{"formula": "In1 N1 Ti1 Y2", "sg": "P4/mmm", "case": "vanadium substituting for Ti, 16.7% V substitution", "xc": "r2SCAN", "electronic DOS in a window of about ±0.4 eV centered on the Fermi energy [states/eV per atom]": 0.407, "degree of spin polarisation around E_F [%]": 9.94, "net μ_spin per cell [Bohr magnetons]": 11.67, "maximum spin magnetic moment on a single atom [Bohr magnetons]": 2.104}
{"formula": "Au1 In5 La1", "sg": "P4/mmm", "case": "neutral antisite La on the Au sublattice, 28-atom simulation cell", "xc": "PBEsol", "electronic DOS in a window of about ±0.4 eV centered on the Fermi energy [states/eV per atom]": 0.526}
{"formula": "Al4 Au3 Mg1 Sr2", "sg": "C222", "case": "Tl substituting for Al (site 1 of 3), on 1 of 12 sublattice sites", "xc": "r2SCAN-L", "electronic DOS in a window of about ±0.4 eV centered on the Fermi energy [states/eV per atom]": 0.485}
{"formula": "Mo4NiCuAl10", "sg": "Pmmm", "case": "neutral Mo-on-Al antisite (next to 8 Al and 4 Mo), 32-atom cell", "xc": "optPBE-vdW", "electronic DOS in a window of about ±0.4 eV centered on the Fermi energy [states/eV per atom]": 0.463}
{"formula": "Co1 Rh1 W2", "sg": "I4/mmm", "case": "Ni substituting for Rh, on 1 of 8 sublattice sites", "xc": "LDA", "electronic DOS in a window of about ±0.4 eV centered on the Fermi energy [states/eV per atom]": 0.664}
{"formula": "3R-NbS2", "xc": "LDA", "electronic DOS in a window of about ±0.4 eV centered on the Fermi energy [states/eV per atom]": 0.727}
{"formula": "Au1 Pd14 Zr1", "sg": "P4/mmm", "case": "neutral Pd-site vacancy (site 3 of 5), 32-atom simulation cell", "xc": "HISS", "electronic DOS in a window of about ±0.4 eV centered on the Fermi energy [states/eV per atom]": 0.739}
{"formula": "Al6 Co3 Ni1 Ru2", "sg": "Pmmm", "case": "neutral antisite Ni on the Al sublattice (next to 6 Al, 4 Co, 2 Ni and 2 Ru), 24-atom simulation cell", "xc": "HISS", "electronic DOS in a window of about ±0.4 eV centered on the Fermi energy [states/eV per atom]": 0.237, "degree of spin polarisation around E_F [%]": -8.41, "net μ_spin per cell [Bohr magnetons]": 7.777, "maximum spin magnetic moment on a single atom [Bohr magnetons]": 1.567}